{"compound": "CsLiSO4", "space_group": "F-43m", "method": "PBEsol", "net magnetic moment μ [Bohr magnetons per atom]": 0.00}
{"compound": "SrP2N4", "space_group": "Cm", "method": "r2SCAN", "net magnetic moment μ [Bohr magnetons per atom]": 0.00}
{"compound": "TiVSb", "space_group": "P63/mmc", "method": "r2SCAN", "net magnetic moment μ [Bohr magnetons per atom]": 0.51}
{"compound": "LaLuWO6", "space_group": "P21", "method": "r2SCAN", "net magnetic moment μ [Bohr magnetons per atom]": 0.00}
{"compound": "Sr2ZnWO6", "space_group": "I4/m", "method": "r2SCAN", "net magnetic moment μ [Bohr magnetons per atom]": 0.00}
{"compound": "Hg3(AsO4)I", "space_group": "P21/m", "method": "HSE06+D3", "net magnetic moment μ [Bohr magnetons per atom]": 0.00}
{"compound": "NaBaVO4", "space_group": "P3m1", "method": "r2SCAN", "net magnetic moment μ [Bohr magnetons per atom]": 0.00}
{"compound": "Ca6Ti6GeF40", "space_group": "C2/m", "method": "HSE06", "net magnetic moment μ [Bohr magnetons per atom]": 0.00}
{"compound": "Na2CrF4", "space_group": "P21/c", "method": "PBE", "net magnetic moment μ [Bohr magnetons per atom]": 0.00}
{"compound": "Sc2RuGa", "space_group": "Fm-3m", "method": "PBE", "net magnetic moment μ [Bohr magnetons per atom]": 0.00}
{"compound": "Ba5NiZn2", "space_group": "Fmmm", "method": "r2SCAN", "net magnetic moment μ [Bohr magnetons per atom]": 0.05}
{"compound": "TcCl4", "space_group": "P2/c", "method": "r²SCAN+rVV10", "net magnetic moment μ [Bohr magnetons per atom]": 0.00}